Calculations on Zr2PS2 (No. 166) with r²SCAN+rVV10 yield an average volume per atom of 21.0 Å³ per atom.
With r²SCAN, we obtain for CsTi5O8 (No. 6) a crystal density of 4.57 g cm⁻³, a decomposition energy ΔE_d (compound minus competing phases) of 26 meV atom⁻¹ and a cohesive energy of 6.35 eV per atom.
With HSE, we obtain for B4O3N2 (No. 8) a calculated bandgap energy of 5.53 eV.
With r²SCAN+rVV10, we obtain for Pb7GdTh7CmCl48 (No. 143) (remark: the magnetic order is undecided) a highest magnetic moment on any atom of 6.95 μ_B, a saturation magnetization of 0.08 T and a ferromagnetic stabilization energy relative to the lowest competing magnetic order of 0.0 meV per magnetic atom.
Calculations on SrLaAlTiO6 (No. 216) with r²SCAN yield an elastic shear modulus of 125 GPa and a modulus of elasticity in tension of 310 GPa.
With r²SCAN, harmonic, we obtain for UCo3B2 (No. 191) a r2SCAN-calculated lowest optical vibrational frequency at Γ (minus sign for imaginary modes) of 129 cm⁻¹, a max. phonon frequency at q = 0 (r2SCAN, without NAC) of 619 cm⁻¹, a softest cell-doubling zone-boundary phonon in r2SCAN (imaginary frequencies given as negative) of -84 cm⁻¹, a most negative vibrational frequency with the r2SCAN meta-GGA (0 if all frequencies are real) of -84 cm⁻¹ and a phonon cutoff frequency from r2SCAN of 694 cm⁻¹.
Calculations on Hf3ZrO8 (No. 1) with r²SCAN yield a calculated bandgap energy of 4.42 eV.
Calculations on the point defect H_i in WC-type VN with r²SCAN yield a binding energy E_b of one inserted H atom of -0.95 eV, a partial atomic volume of a single added H atom of 2.1 Å3 and a change in total magnetization of the cell upon insertion of one H atom of 0.00 μ_B.